Computed values

Task: estimate the DD-RSH-CAM result for interstitial Ar in Zn2SnO4 in P4122 (remark: the guest may have taken a host atom's site).
Answer: d_NN(Ar–Zn) at q = +2 2.57 angstrom